Al3Zr10Sb3 (space group P-62m, #189), Ge_Al center, 1 out of 6 by vdW-DF → density of states within about 0.4 eV of the Fermi level 0.659 states/eV per atom